MgNi₂Al [P4/mmm, No. 123] by LDA → calculated VBM–CBM gap 0.00 eV
MgCuZn2 [P63/mmc] by PBEsol → calculated VBM–CBM gap 0.00 eV